First-principles data

r²SCAN+rVV10 run on tetragonal InSn₂Br₅ (I4/mcm) finished: shear modulus = 10.5 GPa, Young's modulus = 26.6 GPa, Poisson ratio = 0.26, density = 5.12 g/cm³, hydrostatic bulk modulus = 18.4 GPa, universal anisotropy index = 0.26
r²SCAN+U+rVV10 run on orthorhombic TlFeBr₄ (Pnna) finished: gap slope with pressure = -218 meV/GPa, calculated gap slope with log volume = 3.30 eV, calculated least direct gap slope with log volume = 3.30 eV, log moment slope with log volume = 0.06, hydrostatic bulk modulus = 15.1 GPa
r2SCAN run on orthorhombic YMg₁₄Cu (Amm2) finished: resistivity times mean free path along worst axis = 31.2 ×10⁻¹⁶ Ω m²
r2SCAN run on orthorhombic Hf₃Ti₃In₂ (Immm) finished: states at the Fermi level per eV per atom of its element (Hf 5d) = 0.72, states at the Fermi level per eV per atom of its element (Ti 3d) = 0.97, states at the Fermi level per eV per atom of its element (In 5s) = 0.029, states at the Fermi level per eV per atom of its element (In 5p) = 0.24
r²SCAN+rVV10 run on triclinic CsLi₂OsBr₈ (P1̄) finished: electron mass (at 4° from c) = 9.2 m_e
r²SCAN+rVV10 run on tetragonal CsYS₄ (P4/nbm) finished: mean Bader charge (Cs) = 0.81 e, mean Bader charge (Y) = 2.00 e, mean Bader charge (S) = -0.70 e
r2SCAN run on orthorhombic Ca₂Ni₂Sn (Immm) finished: reflectance (450 nm) = 46 %, reflectance (550 nm) = 51 %, reflectance (633 nm) = 55 %, reflectance (650 nm) = 56 %
r2SCAN run on orthorhombic Sc₇Pd₂TeSe (Imm2) finished: states at the Fermi level = 0.84 per eV per atom
r2SCAN run on B2 AuZn finished: states at the Fermi level = 0.23 per eV per atom
r2SCAN run on cubic MoMnIrSi (F4̄3m) finished: bulk modulus = 238 GPa
r2SCAN run on monoclinic KAu(SO₄)₂ (C2/c) finished: distance to the next valence band = 0.25 eV
r2SCAN run on Hf4C2BiP (P-6m2) finished: elastic constant (C11) = 275 GPa, elastic constant (C12) = 99.2 GPa, elastic constant (C13) = 93.5 GPa, elastic constant (C33) = 270 GPa, elastic constant (C44) = 92.5 GPa